Within SevenNet-0 (machine-learned potential), trigonal ScIn2N3 [No. 164] ((0001) biaxial strain, ε∥ = -2.25%, ε⊥ = 0) is found to have an E(ε) − E(0) of 16.49 meV per atom and an average in-plane stress (σxx + σyy)/2 (tensile > 0) of -9.771 GPa. tetragonal RuCoNiAl3 [No. 99] ((001)-plane biaxial strain: +1%) was studied in r²SCAN, where its E(ε) − E(0) equals 2.723 meV per atom and its average in-plane stress (σxx + σyy)/2 (tensile > 0) equals 3.466 GPa. monoclinic CsRbAl2S4 [No. 5] (uniaxially strained by -3% along [010]) was studied in MS0, where its E(ε) − E(0) equals 1.767 meV per atom and its uniaxial stress (+ tensile, − compressive) equals -0.583 GPa. chalcopyrite MgSiP2 (uniaxial strain ∥ [110]: +2%, transverse dimensions constant) was studied in AM05, where its E(ε) − E(0) equals 3.166 meV per atom and its uniaxial stress (+ tensile, − compressive) equals 2.360 GPa. Within r2SCAN+D4, orthorhombic ordered Al0.8Ga0.2N [No. 71] ((001)-plane biaxial strain: -2.4%) is found to have an E(ε) − E(0) of 22.26 meV per atom and an average in-plane stress (σxx + σyy)/2 (tensile > 0) of -18.42 GPa. orthorhombic Li2Ga [No. 63] (uniaxially strained by -1% along [010]) was studied in PET-MAD-S 1.6 (machine-learned potential), where its E(ε) − E(0) equals 0.153 meV per atom and its uniaxial stress (+ tensile, − compressive) equals -0.347 GPa. gamma-Ge3N4 (uniaxially strained by +2% along [001]) was studied in rMS-RPBEl, where its E(ε) − E(0) equals 1.510 meV per atom and its uniaxial stress (+ tensile, − compressive) equals 4.470 GPa. orthorhombic Cs2Pd2PtSe4 [No. 69] ((010)-plane biaxial strain: +1.5%) was studied in r²SCAN, where its E(ε) − E(0) equals 1.266 meV per atom and its average in-plane stress (σxx + σyy)/2 (tensile > 0) equals 0.449 GPa. Within r²SCAN, α-PbO2-type SnO2 [Pbcn] (+0.8% biaxial strain in the (001) plane) is found to have an E(ε) − E(0) of 1.542 meV per atom and an average in-plane stress (σxx + σyy)/2 (tensile > 0) of 2.575 GPa. Within BEEF-vdW, trigonal GeBi4Te7 [No. 164] (shear strain of +1.5% between the [1-100] and [0001] directions) is found to have an E(ε) − E(0) of 0.379 meV per atom and a shear stress component of 0.231 GPa. trigonal MgZn2O3 [No. 156] ((0001)-plane biaxial strain: +1%) was studied in BEEF-vdW, where its E(ε) − E(0) equals 1.484 meV per atom and its average in-plane stress (σxx + σyy)/2 (tensile > 0) equals 2.370 GPa. tetragonal CoPdCu2N [No. 123] ((001)-plane biaxial strain: -3%) was studied in PET-OMat-S (machine-learned potential), where its E(ε) − E(0) equals 18.31 meV per atom and its average in-plane stress (σxx + σyy)/2 (tensile > 0) equals -9.017 GPa. rhombohedral Al4C3 [No. 166] ((11-20)-plane biaxial strain: -1.5%) was studied in r²SCAN, where its E(ε) − E(0) equals 6.324 meV per atom and its average in-plane stress (σxx + σyy)/2 (tensile > 0) equals -6.010 GPa. rhombohedral Ba2SrH3O3Br3 [No. 146] (uniaxial strain ∥ [11-20]: +2%, transverse dimensions constant) was studied in SevenNet-l3i5 (machine-learned potential), where its E(ε) − E(0) equals 1.540 meV per atom and its uniaxial stress (+ tensile, − compressive) equals 1.097 GPa. tetragonal Cs2SeI4 [No. 139] ((001)-plane biaxial strain: +1.5%) was studied in LDA, where its E(ε) − E(0) equals 0.946 meV per atom and its average in-plane stress (σxx + σyy)/2 (tensile > 0) equals 0.242 GPa. Within PET-OMat-S (machine-learned potential), Ba3Hf2O7 [I4/mmm] (-0.75% biaxial strain in the (100) plane) is found to have an E(ε) − E(0) of 1.503 meV per atom and an average in-plane stress (σxx + σyy)/2 (tensile > 0) of -2.047 GPa. Within Stillinger-Weber (force field), wurtzite ZnTe [P63mc] (-2.4% biaxial strain in the (10-10) plane) is found to have an E(ε) − E(0) of 8.723 meV per atom and an average in-plane stress (σxx + σyy)/2 (tensile > 0) of -2.146 GPa. Within PBEsol, orthorhombic LiRhF4 [No. 65] (uniaxially strained by +1.2% along [010]) is found to have an E(ε) − E(0) of 0.153 meV per atom and a uniaxial stress (+ tensile, − compressive) of 0.350 GPa. Within PET-OMAD-S (machine-learned potential), zinc-blende GaN [F-43m] (+2.4% biaxial strain in the (110) plane) is found to have an E(ε) − E(0) of 15.18 meV per atom and an average in-plane stress (σxx + σyy)/2 (tensile > 0) of 8.643 GPa. Within r²SCAN, monoclinic Sr2Li2HfSe5 [No. 12] ((001) biaxial strain, ε∥ = -1.5%, ε⊥ = 0) is found to have an E(ε) − E(0) of 4.228 meV per atom and an average in-plane stress (σxx + σyy)/2 (tensile > 0) of -1.907 GPa. Within PET-OMAD-S+D3(BJ) (machine-learned potential), chalcopyrite CdSnAs2 [I-42d] (+2% uniaxial strain along [110]) is found to have an E(ε) − E(0) of 2.172 meV per atom and a uniaxial stress (+ tensile, − compressive) of 1.284 GPa. Within HSE12, La2Ag4ZnIn3 [Amm2] (+4.5% shear strain between [100] and [010]) is found to have an E(ε) − E(0) of 6.127 meV per atom and a shear stress component of 1.682 GPa. Within MS-B86bl, ScAgSe2 [R3m] (-1.5% uniaxial strain along [0001]) is found to have an E(ε) − E(0) of 1.544 meV per atom and a uniaxial stress (+ tensile, − compressive) of -1.297 GPa. Within WC, orthorhombic ScSbO4 [No. 65] ((010)-plane biaxial strain: -1%) is found to have an E(ε) − E(0) of 4.493 meV per atom and an average in-plane stress (σxx + σyy)/2 (tensile > 0) of -5.932 GPa.